Simulation summary

α-cristobalite SiO2(101) with 4.9 single silanols per nm², C atom (in C10H10ClHf; bonded to H, 2 C and Hf; one of 10 alike) of the adsorbed product of the step O-H* + HfCp2Cl2 → O-Hf(C5H5)2Cl* + HCl, coverage 0.61 per nm²
functional: r2SCAN+rVV10
remark: the product may have lower forms
C–H bond length: 1.08 Å
carbon–carbon bond length: 1.42 Å
C–Hf bond length: 2.47 Å
vertical position with respect to the top non-H surface atom prior to adsorption: 2.3 Å

bare Si(100), with buckled dimers (p(2×2)), C atom (in C9H17HfN2; bonded to H, 2 C and Hf; one of 5 alike) of the adsorbed product of the step HfCp(NMe2)3 → Hf(C5H5)(NMe2)2* + NMe2*, coverage 0.85 per nm²
functional: r2SCAN+rVV10
remark: the product may have lower forms
C–H bond length: 1.08 Å
length of the shortest carbon–carbon bond: 1.41 Å
largest bond length d(C–C): 1.42 Å
C–Hf bond length: 2.56 Å
vertical position with respect to the top non-H surface atom prior to adsorption: 1.6 Å

amorphous Al2O3 with 7.2 OH per nm², C atom (in a molecule with no bond to the surface; bonded to H, N and C; one of 2 alike) of intact adsorbed pyrrole, coverage 0.90 per nm²
functional: r2SCAN+rVV10
remark: one small patch, and a learned potential made the glass; the surface is metastable, as it has a lower form; a bond of the surface opens
C–H bond length: 1.08 Å
C–N bond length: 1.37 Å
carbon–carbon bond length: 1.38 Å
vertical position with respect to the top non-H surface atom prior to adsorption: 0.4 Å

clean TiN(100) slab, C atom (in C8H10O2Ru; bonded to 3 H and C; 5.6 Å above the adsorbate-free surface's top heavy atom) of the adsorbed product of the step Ru(dmbd)(CO)3 → Ru(dmbd)(CO)2* + CO* (dmbd = 2,3-dimethylbutadiene), θ = 0.86 nm⁻²
functional: r2SCAN+rVV10
remark: the product may have lower forms
C–H bond length: 1.09 Å
carbon–carbon bond length: 1.50 Å